crystal, symmetry, theory, remark, result
SrCaMgP2, "Cmc21, No. 36", r²SCAN and r²SCAN+rVV10, signs depend on the cell's orientation, ions' part of the Pockels coefficient (r23) -1.45 pm/V; ions' part of the Pockels coefficient (r33) 0.90 pm/V; ions' part of the Pockels coefficient (r42) -0.73 pm/V; ions' part of the Pockels coefficient (r13) -1.04 pm/V; ions' part of the Pockels coefficient (r51) 0.04 pm/V
VO2F, "Cc, No. 9", r2SCAN, signs depend on the cell's orientation, ions' part of the Pockels coefficient (r33) 72.8 pm/V; ions' part of the Pockels coefficient (r31) -48.8 pm/V; ions' part of the Pockels coefficient (r53) -26.2 pm/V; ions' part of the Pockels coefficient (r51) 23.6 pm/V; ions' part of the Pockels coefficient (r23) 17.2 pm/V; ions' part of the Pockels coefficient (r42) 8.63 pm/V
Zn3B7O13Cl, R3c, r2SCAN, signs depend on the cell's orientation, ions' part of the Pockels coefficient (r33) -0.65 pm/V; ions' part of the Pockels coefficient (r22) 0.08 pm/V; ions' part of the Pockels coefficient (r13) 0.16 pm/V; ions' part of the Pockels coefficient (r51) 0.11 pm/V
CdAlAsSe, R3m, r²SCAN and r²SCAN+rVV10, signs depend on the cell's orientation, ions' part of the Pockels coefficient (r33) 0.26 pm/V; ions' part of the Pockels coefficient (r22) -0.05 pm/V; ions' part of the Pockels coefficient (r51) 0.25 pm/V; ions' part of the Pockels coefficient (r13) -0.18 pm/V
Sr2MgBiSb, "Cmc21, No. 36", r²SCAN and r²SCAN+rVV10, signs depend on the cell's orientation, ions' part of the Pockels coefficient (r23) 1.43 pm/V; ions' part of the Pockels coefficient (r42) 0.45 pm/V; ions' part of the Pockels coefficient (r33) 0.24 pm/V; ions' part of the Pockels coefficient (r13) 1.03 pm/V; ions' part of the Pockels coefficient (r51) -0.09 pm/V
Cd2SnGeP4, "I-4, No. 82", r2SCAN, signs depend on the cell's orientation, ions' part of the Pockels coefficient (r63) 0.42 pm/V; ions' part of the Pockels coefficient (r41) 0.40 pm/V; ions' part of the Pockels coefficient (r51) -0.02 pm/V; ions' part of the Pockels coefficient (r13) -0.08 pm/V
CuGa3P2Se2, P-4m2, r2SCAN, signs depend on the cell's orientation, ions' part of the Pockels coefficient (r51) 0.13 pm/V; ions' part of the Pockels coefficient (r13) 0.29 pm/V
KLiSO4, P31c, r2SCAN, signs depend on the cell's orientation, ions' part of the Pockels coefficient (r33) -0.75 pm/V; ions' part of the Pockels coefficient (r51) 0.19 pm/V; ions' part of the Pockels coefficient (r13) 0.15 pm/V; ions' part of the Pockels coefficient (r11) -0.08 pm/V
NbOCl3, "P-421m, No. 113", r²SCAN and r²SCAN+rVV10, signs depend on the cell's orientation, ions' part of the Pockels coefficient (r63) -0.56 pm/V; ions' part of the Pockels coefficient (r41) -0.41 pm/V
Cu2GaBSe4, "I-4, No. 82", r2SCAN, signs depend on the cell's orientation, ions' part of the Pockels coefficient (r51) -0.05 pm/V; ions' part of the Pockels coefficient (r41) 0.58 pm/V; ions' part of the Pockels coefficient (r13) -0.24 pm/V; ions' part of the Pockels coefficient (r63) -0.15 pm/V